Q: What does PBEsol give for the (001) Al₄Si surface (I4/m) (14.1 Å thick layer)?
A: The calculated E_g is 0.00 eV.

Q: What does r2SCAN give for titanium-site zirconium (Zr_Ti) in C₃Nb₃Ta₂Ti (R3) (1 of 4 replaced)?
A: The unit-cell parameter a is 5.404 Å, the lattice constant c is 14.92 Å, the mean dopant–neighbour distance over the 3 closest atoms is 2.276 Å and the change in average atomic volume is 1.110 %.

Q: What does PBEsol give for Hg₂Mg₂S₃Te (P4mm)?
A: The volume is 22.0 Å3/atom.

Task: estimate the PBEsol result for In₂O₇V₂ (C2/m).
Answer: volume 13.3 Å3/atom